DFT results

monoclinic AlCaO6ScSi (P21/c, #14), at 300 kelvin by DFT (r2SCAN) -> single-grain lattice thermal conductivity κ_l (a axis, 100 nm grain) 5.5 W/(m·K), lattice contribution to the thermal conductivity along b within one grain of size 100 nm 3.5 W/(m·K), grain-interior phonon thermal conductivity parallel to c at 100 nm grain size 4.0 W/(m·K)